DFT results

At the HSE06 on r2SCAN+rVV10 geometries level, a Pca2_1 HfO$_{2}$ (011) slab in vacuum (8 cation layers) (polar direction c, strained +3% along both in-plane directions, compensating ions added per 39 Å² cell: 1 OH⁻ on the positive side, 1 H⁺ on the negative side) (remark: not checked against measurements) shows a surface formation energy (mean of both faces, relative to the equally strained crystal and free H2O at 0 K) of 1.2 J m⁻², an energy relative to the bulk monoclinic (P21/c) phase without strain and free H2O at 0 K of 490.6 meV per cation and an energy of the equally strained parent crystal relative to the unstrained bulk monoclinic (P21/c) phase of 132.7 meV per cation.
At the one-shot HSE06 on r2SCAN+rVV10 orbitals and geometries level, a Pca2_1 Hf$_{0.5}$Zr$_{0.5}$O$_{2}$ (101) slab in vacuum (4 cation layers) ((1×2) slab polarized along c, alternating planes of hafnium and zirconium, 1 O²⁻ per 74 Å² cell taken from the negative face and placed on the positive face) (remark: not checked against measurements; it may have no barrier to the lower form; only metastable) shows a surface formation energy (mean of both faces) of 1.7 J m⁻², a total energy relative to the bulk m-phase (P21/c) of 1027.5 meV per cation, an energy change relative to the bare film per pair of surface charges added (negative = favorable) of -0.205 eV and a Δ(E$_{vac}$ − E$_{VBM}$) relative to the bare film (bulk VBM, mean of the two faces) of 0.24 eV.
At the r2SCAN+rVV10 level, a free-standing (100) slab of monoclinic (P21/c) ZrO$_{2}$ with 6 cation layers (adsorbate density 2 H$_{2}$O/28 Å² on each face) (remark: this method missed its lab check) shows a surface formation energy (mean of both faces, relative to the crystal and free H2O at 0 K) of -0.1 J m⁻² and a binding energy per adsorbed H$_{2}$O relative to the pristine film (negative for favorable binding) of -1.767 eV.